Calculated properties

formula; symmetry; functional; ε(0)
scheelite-type ScVO4; I41/a; r2SCAN meta-GGA; 21.8
gamma-Ca2SiO4; Pnma; r2SCAN meta-GGA; 7.6
Ca₂ZrO₄; #55; HSE06 hybrid DFT; 18.4
AcNbO₄; #88; r2SCAN meta-GGA; 14.4
SrAu₂O₄; #88; r2SCAN meta-GGA; 9.6
YBiO₃; #161; HSE06 hybrid DFT; 14.8
copper(I) tetracyanoborate (CuBC₄N₄); #215; r2SCAN meta-GGA; 3.3
Gd2WO6; P212121; r2SCAN, with HSE06's ε∞; 19.0
CaNdMnTiO6; Pc; r2SCAN+U, with HSE06's ε∞; 30.4
Ti₃GeO₈; #21; r2SCAN meta-GGA; 27.6
ordered Hf₀.₈₇₅Ti₀.₁₂₅O₂; #2; HSE06 hybrid DFT; 20.2
BaCa₂O₃; #164; r2SCAN meta-GGA; 22.8